Simulation summary

InCoSb (F-43m, #216), neutral In_{i} defect, pure-element reservoirs, 24-atom supercell by PBEsol → defect formation energy 2.61 eV
Cu2ZrSSeTe (C2/m, #12), (001) slab, 14.0 Å thick layer by HSEsol → calculated bandgap energy 0.96 eV
NaAg2Cl3 (I4/mmm, #139), (100) slab, 7.8 Å thick layer by MS1 (remark: doubtful: it includes the strain energy of another functional's geometry) → surface formation energy 0.28 J/m²
Rb2Mo3As3 (P-6m2, #187), neutral Mo_{As} defect (site 1 of 2), 32-atom host supercell by PBEsol → DOS within ~0.4 eV of EF 0.432 states/eV per atom